Computed values

crystal; symmetry; system; functional; remark; result
diffusion of the Si vacancy along the coincidence interface of B20 CoSi(001) with O-terminated α-quartz SiO2(0001); -; matched at 8:7 surface cells, rotated by 0°, SiO2 strained by 2.9% and 1.8%; DFT (PBEsol); "the same calculation in r2SCAN missed its lab check; an idealized interface; the host has moments that may be an artifact; not relaxed in its magnetic state; the interface was relaxed in a higher electronic state"; "barrier height for diffusive migration along [100] 1.65 eV; barrier height for diffusive migration along [010] 2.17 eV; excess migration barrier over bulk for the easiest direction 0.62 eV; migration barrier in the easiest direction minus the bulk's, plus the segregation energy -0.87 eV"
bare germanium (001) wafer surface, 2×1 reconstructed; -; "reaction In(CH3)3(g) → In(CH3)2* + CH3* (dissociative adsorption; the two halves go to the two atoms of one dimer) at whichever two nearby dimer atoms give the lowest path (bare Ge and bare Ge), slab model with a 2.56 nm² lateral cell"; r2SCAN+rVV10; "this method missed its lab check on barriers; no saddle was found"; Ea from the start of the path 0.00 eV
a Si vacancy near the interface of SiO2 on 4H-SiC(1-100); -; 5.6 Å into the 4H-SiC from interface 2, at a site bonded to 4 C; HSE06 hybrid DFT; one site in one model; "total spin moment in charge state -4 0.00 μB; closest C–C distance across the vacancy at charge -4 3.32 angstrom"
W(110), with half a layer of O in threefold hollows (2×1); -; reaction H2S → SH* + H* (dissociative adsorption), 1.13 nm² cell; transition-state theory on rev-vdW-DF2//r2SCAN+rVV10; r2SCAN+rVV10 missed its lab check on barriers; "log10 of the rate constant in s⁻¹ from the adsorbed state at 100 °C 10.0; log10 of the rate constant in s⁻¹ from the adsorbed state at 200 °C 10.4; log10 of the rate constant in s⁻¹ from the adsorbed state at 300 °C 10.7; log10 of the rate constant in s⁻¹ from the adsorbed state at 400 °C 10.9"
a single Pt adatom on Rh(111) under 1.5% of biaxial tension; -; -; r2SCAN+rVV10; "this method missed its lab check on metal adatoms; the slab's magnetism may be an artefact"; energy change on adsorbing an isolated atom on the surface (negative if bound) -4.956 eV
gaseous Ni(NH2NH)(dmap); -; dmap: 1-dimethylamino-2-propoxide; PBE0-D3(BJ)//ωB97X-V; -; ΔE(singlet → triplet) 13.1 kJ mol⁻¹
hexagonal GaN; -; Ga-site Sn complexed with an interstitial H atom, charge +1, spin 1/2, about Cs symmetry, nucleus: N with 3 Ga at 1.95 to 1.96 Å and 1 Sn at 2.07 Å, 2.07 Å from the atom with the most spin, mean of 2 alike; HSE06 hybrid DFT; this charge is never the stable one; "¹⁴N principal hyperfine coupling constant (smallest in magnitude) 22.4 MHz; principal component of A(¹⁴N) with the second-largest magnitude 22.4 MHz; ¹⁴N HFC tensor principal value of greatest magnitude 37.7 MHz; core contribution to A_iso(¹⁴N) -4.66 MHz"
gaseous BeF2; -; name: beryllium difluoride; binary-encounter-Bethe (BEB) theory on G0W0 levels//ωB97X-D3(BJ); not checked against measurements; "electron-impact total ionization cross section (TICS) at 20 eV 0.526 Å²; electron-impact total ionization cross section (TICS) at 30 eV 1.72 Å²; electron-impact total ionization cross section (TICS) at 50 eV 2.99 Å²; electron-impact total ionization cross section (TICS) at 70 eV 3.53 Å²; electron-impact total ionization cross section (TICS) at 100 eV 3.78 Å²; electron-impact total ionization cross section (TICS) at 200 eV 3.47 Å²"
amorphous Zn2SiO4; -; reaction Si-O + H2 → Si-H + H-O of one molecule with one Si-O bond, at one 1.65 Å bond picked for a low product, with the attacked Si bonded to 4 O, and the leaving O to 1 Si and 2 Zn at angles of 91° and 111° to the bond; r2SCAN+rVV10; "not checked against measurements; a learned potential made the glass; the search is unsure in glasses with a metal"; initial-state energy (molecule next to the bond) referenced to the free gas and the bare glass 0.16 eV
cubic TaC; -; Ta-site Pt; DFT (PBEsol); not checked against measurements; principal value of the isotropic elastic dipole tensor, P (positive = expansive) 1.8 eV
unsaturated bond on a Si atom bonded to three O atoms, close to the interface of SiO2 on Si0.5Ge0.5(001) strained to match Si; -; 3.6 Å into the amorphous SiO2 from interface 2, total charge 0, reaction: Si-H + H′2 → Si-H′ + HH′; r2SCAN meta-GGA; "one path at one site in one model; an end point may not be fully relaxed; the path dips below its end; only H's modes are counted; the same calculation in HSE06 missed its lab check"; "ΔZPE of the forward barrier for H -0.016 eV; ΔZPE of the forward barrier for D -0.011 eV; ΔZPE‡_rev (H) 0.030 eV; ZPE correction to the reverse activation energy (D) 0.021 eV; zero-point vibrational energy (ZPVE) correction to the energy of reaction, with H -0.046 eV; zero-point energy contribution to ΔE of reaction, with deuterium -0.033 eV"
C on O's site with added H near the interface of amorphous SiO2 on β-Ga2O3(-201); -; 3.2 Å from interface 1 on the β-Ga2O3 side; HSE06 hybrid DFT; one site in one model; total spin moment in charge state +1 0.00 μB
Mg1 O1; No. 225; Mg-site Sc complexed with Mg-site Ti, charge +1, spin 1, about C2v symmetry, nucleus: Sc with 6 O at 2.10 to 2.13 Å, part of the defect, 2.88 Å from the atom with the most spin; HSE06 hybrid DFT; transition-metal guests' couplings missed their lab check; "isotropic component of the ⁴⁵Sc hyperfine interaction -9.95 MHz; ⁴⁵Sc dipolar hyperfine coupling constant T (A∥ = a_iso + 2T) -2.81 MHz"
fluorinated m-HfO2(001) with 7.6 bridging F/nm²; -; "surface Hf atom (bonded to 4 O and 2 F, and to F of the adsorbate; 0.9 Å below the adsorbate-free surface's top heavy atom) beside reacted MoF6 (split into F5Mo (on Hf and O) and F (on Hf)), coverage 0.95 × 10¹⁴ cm⁻²"; HSE06 ΔSCF on r2SCAN+rVV10 geometries; "its lab check passed, but had no case like this; one of several forms of this termination; the surface is metastable, as it has a lower form; other products may be lower; less sure for a transition metal in a compound"; Hf 4f7/2 binding energy shift relative to the substrate peak 0.80 eV
amorphous In-Ga-Zn oxide (In:Ga:Zn = 5:1:3); -; "O atom (bonded to 3 In; 3.08 Å from the defect) at an O vacancy holding two H (charge +2; as one H on metal and a hydroxyl; the missing O was bonded to 2 In and 2 Zn; nearest metals In at 1.9 Å, Zn at 2.1 Å, Zn at 2.2 Å, In at 2.6 Å and Zn at 3.7 Å)"; r2SCAN meta-GGA; "such values missed their lab check; a learned potential made the glass"; "¹⁷O C_Q 5.14 MHz; EFG tensor asymmetry 0.30"
N substituting for O, with F added, near the a-Al2O3/a-InGaZnO4 interface; -; depth in a-InGaZnO4 = 2.5 Å, relative to interface 1; HSE06 hybrid DFT; "one site in one model; includes a wider rearrangement of the stack; its depth differs with its charge; not checked against measurements"; dissociation energy for release of a free F atom, defect charge q = +3 in both initial and final states 4.51 eV